{"compound": "Ti2Ta4Nb", "space_group": "P-1", "system": "(010) surface, 18.3 Å film", "method": "PBEsol", "electron work function [eV]": 4.12}
{"compound": "NiCu2Si", "space_group": "#119", "system": "(100)-oriented surface, 9.0 Å film", "method": "HSE06", "electron work function [eV]": 4.52}